Experiment gives Hg2Mg (I4/mmm) a superconducting temperature of 4 K (tI6 (MoSi2)). anisotropic Eliashberg theory in r²SCAN gives Hg₂Mg (#139) a superconducting temperature by anisotropic Eliashberg theory in r2SCAN of 1.0 K.
anisotropic Eliashberg theory in r²SCAN predicts that HfPdAs (P-62m) has a superconducting temperature by anisotropic Eliashberg theory in r2SCAN of 4.9 K.
anisotropic Eliashberg theory in r²SCAN predicts that Li₂N₅Ti₄ (#164) has a superconducting temperature by anisotropic Eliashberg theory in r2SCAN of 17.2 K.
anisotropic Eliashberg theory in r²SCAN gives Cu2In (Fd-3m) a superconducting temperature by anisotropic Eliashberg theory in r2SCAN of 0.0 K.
anisotropic Eliashberg theory in r²SCAN gives TlTiS2 (P-3m1) a superconducting temperature by anisotropic Eliashberg theory in r2SCAN of 2.8 K.
anisotropic Eliashberg theory in r²SCAN predicts that Mo₄P₅Re (#187) has a superconducting temperature by anisotropic Eliashberg theory in r2SCAN of 1.2 K.
anisotropic Eliashberg theory in r²SCAN predicts that AlGe₂Nb₁₂Sb (#202) has a superconducting temperature by anisotropic Eliashberg theory in r2SCAN of 25.3 K.
anisotropic Eliashberg theory in r²SCAN gives LiRh₄Y (#216) a superconducting temperature by anisotropic Eliashberg theory in r2SCAN of 16.9 K.
anisotropic Eliashberg theory in r²SCAN predicts that H₂LiPd₂ (#139) has a superconducting temperature by anisotropic Eliashberg theory in r2SCAN of 7.2 K.
anisotropic Eliashberg theory in r²SCAN predicts that LiN₂ (#194) has a superconducting temperature by anisotropic Eliashberg theory in r2SCAN of 0.3 K.
anisotropic Eliashberg theory in r²SCAN gives Sb₃SeZr₅ (#193) a superconducting temperature by anisotropic Eliashberg theory in r2SCAN of 4.3 K.
anisotropic Eliashberg theory in r²SCAN predicts that Au₂PbTh (#225) has a superconducting temperature by anisotropic Eliashberg theory in r2SCAN of 0.3 K.
anisotropic Eliashberg theory in r²SCAN gives Ra3Sr (Pm-3m) a superconducting temperature by anisotropic Eliashberg theory in r2SCAN of 0.0 K.
anisotropic Eliashberg theory in r²SCAN predicts that Al₂NbZn (#139) has a superconducting temperature by anisotropic Eliashberg theory in r2SCAN of 0.0 K.
anisotropic Eliashberg theory in r²SCAN predicts that BHTc₂ (#194) has a superconducting temperature by anisotropic Eliashberg theory in r2SCAN of 0.0 K.
anisotropic Eliashberg theory in r²SCAN gives AlB2-type B₂Sc a superconducting temperature by anisotropic Eliashberg theory in r2SCAN of 0.2 K.
anisotropic Eliashberg theory in r²SCAN predicts that CuNb₂Se₄ (#156) has a superconducting temperature by anisotropic Eliashberg theory in r2SCAN of 11.4 K.
anisotropic Eliashberg theory in r²SCAN gives LiSn₃ (#221) a superconducting temperature by anisotropic Eliashberg theory in r2SCAN of 9.0 K.
anisotropic Eliashberg theory in r²SCAN gives H₆LiPdSr₂ (#123) a superconducting temperature by anisotropic Eliashberg theory in r2SCAN of 12.0 K.
anisotropic Eliashberg theory in r²SCAN gives CaIn₂ (#194) a superconducting temperature by anisotropic Eliashberg theory in r2SCAN of 0.0 K.
anisotropic Eliashberg theory in r²SCAN gives CdHgPt (#47) a superconducting temperature by anisotropic Eliashberg theory in r2SCAN of 0.0 K.
anisotropic Eliashberg theory in r²SCAN gives CErRu₃ (#221) a superconducting temperature by anisotropic Eliashberg theory in r2SCAN of 0.0 K.